Computed values

- Cs2La2S3Te (space group P3m1): r²SCAN+rVV10 shifted to the HSE06 gap calculated onset above band gap 0.52 eV, onset of direct absorption at 10 per μm 3.03 eV, direct absorption at 589 nm 0.00 per μm, efficiency of an ideal solar cell 0.5 μm thick by direct absorption 7.3 %
- AlCr2O6V (space group R3): r²SCAN+U other spins edge below the valence band top 1.07 eV, other spins edge above the conduction band bottom 0.73 eV